Computed values

NiRh3 (space group Pm-3m), compare: elements / BEEF-vdW / DFT formation energy E_form (BEEF-vdW): 0.032 eV atom⁻¹ / BEEF-vdW ensemble standard deviation of the formation energy: 0.016 eV atom⁻¹
Ti2TaCN2 (space group I4/mmm), compare: mixture / BEEF-vdW / DFT formation energy E_form (BEEF-vdW): -1.246 eV atom⁻¹ / BEEF-vdW ensemble standard deviation of the formation energy: 0.193 eV atom⁻¹ / uncertainty in the energy above the competing-phase mixture: 7 meV per atom / fraction of the ensemble in which it is lower in energy than the mixture of competing phases: 0.00 %